{"compound": "Zr3TiSe8", "space_group": "P-43m", "method": "LAK", "remark": "doubtful", "electron band mass [m_e]": 0.90}
{"compound": "CaSn₂Bi₂", "space_group": "R-3m, No. 166", "method": "r²SCAN", "a-axis lattice constant [Å]": 4.538, "c [Å]": 27.41, "density [g cm⁻³]": 7.086, "avg. NN distance rNN [Å]": 3.092, "minimum first-shell distance around Bi [Å]": 3.043, "maximum first-shell Bi–neighbour separation r_max [Å]": 3.285}
{"compound": "Ba₃Mg₃In₂Ga", "space_group": "P-62m, No. 189", "system": "+2% equibiaxial strain in (11-20)", "method": "r²SCAN+SOC", "N(E) within ~0.2 eV of EF [states/eV per atom]": 0.847, "E_strained − E_unstrained [meV atom⁻¹]": 3.419, "average of the two in-plane principal stresses (tension taken as positive) [GPa]": 0.854}
{"compound": "Cs₂PdS₂", "space_group": "Cmc2₁, No. 36", "system": "(100) in-plane biaxial strain of -3.6%, no out-of-plane cell relaxation", "method": "HSE", "avg. NN distance rNN [Å]": 2.769, "minimum first-shell distance around S [Å]": 2.376, "maximum first-shell S–neighbour separation r_max [Å]": 2.379}
{"compound": "TiCoCuZn", "space_group": "F-43m, No. 216", "method": "PET-OMat-S (machine-learned potential)", "wavenumber of the lowest-lying optical phonon at the Brillouin zone centre (negative if imaginary) [cm-1]": 138.7}
{"compound": "CsCaSbCl₆", "space_group": "P312, No. 149", "system": "+1% equibiaxial strain in (0001)", "method": "GGA-PBEsol", "calculated minimum direct energy gap [eV]": 3.499}
{"compound": "MnRh", "space_group": "Pm-3m, No. 221", "method": "PET-OMat-S (machine-learned potential)", "formation enthalpy [eV/atom]": -0.2}
{"compound": "RhTi₇", "space_group": "Fm-3m, No. 225", "method": "GGA-PBEsol", "calculated band-gap energy [eV]": 0.0}
{"compound": "Hf₅C₃P₂", "space_group": "R-3m, No. 166", "method": "PET-OMAD-S (machine-learned potential)", "modulus of rigidity (Hill average) [GPa]": 135.8, "isotropic Young's modulus in the Voigt–Reuss–Hill (VRH) scheme [GPa]": 330.1, "elastic modulus C11 [GPa]": 330.3, "elastic modulus C12 [GPa]": 105.1, "elastic modulus C13 [GPa]": 120.2, "elastic modulus C33 [GPa]": 395.9}
{"compound": "AgInTe₂", "space_group": "P2₁, No. 4", "method": "evGW0@r²SCAN", "median photon energy hν for optical transitions [eV]": 3.621}
{"compound": "Au₇Pd₂In₂", "space_group": "C2/m, No. 12", "method": "GGA-PBEsol", "N(E) within ~0.4 eV of EF [states/eV per atom]": 0.385}
{"compound": "RbSeO₂F", "space_group": "P2₁/m, No. 11", "system": "+0.8% equibiaxial strain in (001)", "method": "HSE", "atomic volume [Å³ per atom]": 22}
{"compound": "HfSnPtSe6", "space_group": "P3m1", "method": "RPA@r²SCAN", "formation enthalpy [eV/atom]": -0.8}
{"compound": "HgBiP", "space_group": "R3m, No. 160", "method": "HSE", "remark": "doubtful: it relaxed to a cell whose proportions differ from the given one's by over 8%", "atomic volume [Å³ per atom]": 32}
{"compound": "Ti₈Cr", "space_group": "I4/mmm, No. 139", "method": "GGA-PBEsol", "N(E) within ~0.2 eV of EF [states/eV per atom]": 1.831}
{"compound": "LaTlTe₂", "space_group": "R-3m, No. 166", "method": "r²SCAN", "bulk modulus B0 [GPa]": 31}
{"compound": "ZrMoWO₈", "space_group": "Cm, No. 8", "system": "-0.75% strain applied along the [010] axis", "method": "GGA-PBEsol", "calculated minimum direct energy gap [eV]": 2.797}
{"compound": "SrP6", "space_group": "Fddd", "method": "r²SCAN", "density [g cm⁻³]": 3.074, "avg. NN distance rNN [Å]": 2.327, "a-axis lattice constant [Å]": 5.068, "b lattice parameter [Å]": 11.81, "c [Å]": 19.75, "mean first-shell distance at the P site [Å]": 2.206}
{"compound": "La4PdO7", "space_group": "C2/m", "system": "-3% uniaxial strain along [100]", "method": "HSE", "calculated band-gap energy [eV]": 2.2}
{"compound": "UPt₄Cd", "space_group": "F-43m, No. 216", "method": "WC", "remark": "not the ground state", "N(E) within ~0.2 eV of EF [states/eV per atom]": 1.543, "spin polarization near EF [%]": 59.51, "largest atomic spin magnetic moment [Bohr magnetons]": 1.623}
{"compound": "OsCuC₅N₆O", "space_group": "I4mm, No. 107", "method": "PET-OMat-S (machine-learned potential)", "elastic modulus C44 [GPa]": 3.79, "Hill-averaged Poisson ratio": 0.329}
{"compound": "C₁₆H₁₁BrO", "space_group": "P1, No. 1", "method": "PBE0-1/3", "calculated band-gap energy [eV]": 4.3}
{"compound": "Hf₄WC₂N₃", "space_group": "I4mm, No. 107", "method": "AM05", "N(E) within ~0.2 eV of EF [states/eV per atom]": 0.339}
{"compound": "Ni₆Al₅Pb", "space_group": "Cmmm, No. 65", "method": "MACE-MPA-0 (machine-learned potential)", "bulk modulus B0 [GPa]": 142}
{"compound": "TiRu4NiAl2", "space_group": "R-3m", "method": "OFR2", "N(E) within ~0.2 eV of EF [states/eV per atom]": 0.642}
{"compound": "TlInB2O6", "space_group": "R-3", "system": "-3% biaxial strain in the (11-20) plane", "method": "MS2", "calculated band-gap energy [eV]": 2.0}
{"compound": "V6MnCo", "space_group": "Cmmm", "system": "P4/mmm order", "method": "MACE-MPA-0 (machine-learned potential)", "atomic volume [Å³ per atom]": 13}
{"compound": "Pt2MoS4Se2", "space_group": "P-6m2", "method": "GFN1-xTB (tight binding)", "remark": "doubtful: this method may have relaxed the cell to another structure than the given one", "wavenumber of the lowest-lying optical phonon at the Brillouin zone centre (negative if imaginary) [cm-1]": -158.8}
{"compound": "SrLuCuS2Se", "space_group": "Cmcm", "method": "PET-OMat-S (machine-learned potential)", "remark": "without LO-TO splitting", "top zone-centre optical mode [cm-1]": 271}
{"compound": "Co3Ga", "space_group": "Cmcm", "system": "spins ferromagnetic", "method": "GGA-PBEsol", "N(E) within ~0.2 eV of EF [states/eV per atom]": 1.087, "spin polarization near EF [%]": -56.50, "largest atomic spin magnetic moment [Bohr magnetons]": 1.573}
{"compound": "In₂Ga₂SSe₃", "space_group": "Pm, No. 6", "system": "-1.2% equibiaxial strain in (001)", "method": "r²SCAN+D3(BJ)", "atomic volume [Å³ per atom]": 26}
{"compound": "TiCo₆Al₆", "space_group": "Immm, No. 71", "system": "-1% equibiaxial strain in (001)", "method": "SevenNet-l3i5 (machine-learned potential)", "atomic volume [Å³ per atom]": 13}